DFT results

| formula | case | theory | remark | sole stable charge state within the GaN band gap [e] |
|---|---|---|---|---|
| an N vacancy with added 2 F near the interface of Si3N4 on the polar faces of GaN | 1.4 Å into the GaN from interface 1, the Ga face, (0001), of GaN against Si3N4 | r²SCAN | one site in one model; shallow levels aren't counted; the defect moves or rebonds away from this site; a charge that is stable in HSE06 wasn't tried in r2SCAN | 1 |
| C on N's site with added H near the interface of pseudomorphic Al0.25Ga0.75N on GaN(0001) | 4.2 Å into the GaN from interface 1, the Ga face, (0001), of GaN against Al0.25Ga0.75N | r²SCAN | one site in one model; shallow levels aren't counted | 0.00 |
| O on N's site near the interface of Al2O3 on GaN(0001) | 0.9 Å into the GaN from interface 1, the Ga face, (0001), of GaN against Al2O3 | HSE06 | one site in one model; shallow levels aren't counted | 1 |